cubic ZnO (space group F-43m), Cl atom occupying an O lattice site (Cl_O), under the most favorable growth conditions for the defect by r2SCAN with HSE06 band edges (remark: further charges may be stable) -> E_f(q = 0, EF = E_VBM) 0.79 eV
Mn2PdPt5 (space group Pbam) by r2SCAN + SOC -> m_orb(Mn) for M ∥ a 0.019 Bohr magnetons, m_orb(Pd) for M ∥ a 0.005 Bohr magnetons, orbital magnetic moment of manganese with spins along the b axis 0.019 Bohr magnetons, orbital magnetic moment of palladium with spins along the b axis 0.004 Bohr magnetons
cubic Sr2Ca6RhAg (space group Fm-3m) by DFT (r2SCAN) -> electric field gradient Vzz at Ag 0.00 ×10²¹ V/m²
tetragonal Li2AgSn2 (space group I41/amd), conduction-band electrons by r2SCAN + SOC (remark: The undoped crystal's own electrons and holes change the coefficient by 10 μV/K or more up to 10²¹ per cm³ at 300 K, up to 10²¹ at 600 K and up to 10²¹ at 900 K, and the second set's often at heavier doping and lower temperature too. Those values, of which some even have their sign reversed, hang on the overlap, and on giving electrons and holes the same relaxation time. r2SCAN can close a real gap) -> Seebeck coefficient S at T = 300 K and doping concentration 1e+18 cm⁻³ 6 μV K⁻¹, Seebeck coefficient S at T = 300 K and doping concentration 1e+19 cm⁻³ 6 μV K⁻¹
tetragonal Ti2Mn2Ir2GaGe (space group P-4m2) by DFT (r2SCAN) -> electric field gradient Vzz at Ir -6.39 ×10²¹ V/m², asymmetry parameter η of the Ir EFG tensor 0.60
tetragonal MnCu5Sn2 (space group P4/mmm) by r2SCAN + SOC -> magnetocrystalline anisotropy K 0.091 MJ/m³, magnetic anisotropy energy (MAE) 0.065 meV per magnetic atom
monoclinic Zr4Mn2In5 (space group P2/m) by r2SCAN + SOC -> m_orb(Mn) for M ∥ [0.04 0 1] 0.002 Bohr magnetons, orbital magnetic moment of manganese with spins along the b axis 0.005 Bohr magnetons
cubic MoMn4Zn (space group F-43m) by DFT (r2SCAN) -> Weiss constant θ -353 K
trigonal SnAs4Te7 (space group P-3m1), conduction-band electrons by HSE06 + SOC -> (PF/τ)_max (300 K) 13 ×10¹⁰ W/(m K² s)
monoclinic Sr2InNbO6 (space group P21/c), Mg atom occupying an In lattice site (Mg_In), under the most favorable growth conditions for the defect by r2SCAN with HSE06 band edges -> formation energy for EF in the middle of the band gap -0.34 eV
TaB2(0001) (P6/mmm)/PdF4(100) (Fdd2) interface by r2SCAN+rVV10 (remark: this method failed a lab check: work of separation) -> work of interfacial separation 6.35 J/m2
monoclinic Tl2HgPdCl6 (space group C2/m) by r2SCAN+rVV10 -> electric field gradient Vzz at Hg -53.0 ×10²¹ V/m², asymmetry parameter η of the Hg EFG tensor 0.14, magnitude of the Hg quadrupole coupling constant 496 MHz, max. NQR freq. (Hg) 249 MHz
tetragonal Y3Au2In (space group P4/mmm), Au-197 Mossbauer data by DFT (r2SCAN) -> QS(Au) 0.38 mm/s, electric field gradient Vzz at Au 3.54 ×10²¹ V/m², asymmetry parameter η of the Au EFG tensor 0.00
CoNiIr2 (space group Cm) by r2SCAN + SOC -> m_orb(Co) for M ∥ [1 0 0.84] 0.064 Bohr magnetons, m_orb(Ni) for M ∥ [1 0 0.84] 0.016 Bohr magnetons, m_orb(Co) for M ∥ [−0.13 0 1] 0.097 Bohr magnetons, m_orb(Ni) for M ∥ [−0.13 0 1] 0.023 Bohr magnetons
monoclinic La3NiPt (space group C2/m) by DFT (r2SCAN) -> electric field gradient Vzz at Pt -26.5 ×10²¹ V/m², asymmetry parameter η of the Pt EFG tensor 0.51
Na3ZrV2S6 (space group C2/m) by r2SCAN shifted to the HSE06 gap -> calculated E_onset − Eg 0.02 eV, direct absorption onset at α = 10 μm⁻¹ 1.39 eV, direct absorption coefficient at 589 nm 0.00 per μm, ideal solar cell efficiency for a 0.5 μm thick absorber with direct absorption only 26.1 %